First-principles data

## intermetallic Ir2MnGa (space group P4/mmm, tetragonal), using the Ir2ZnGa cell parameters
DFT-PBEsol results
lowest optical-branch frequency at the BZ center (negative for an imaginary mode): 101.3 cm⁻¹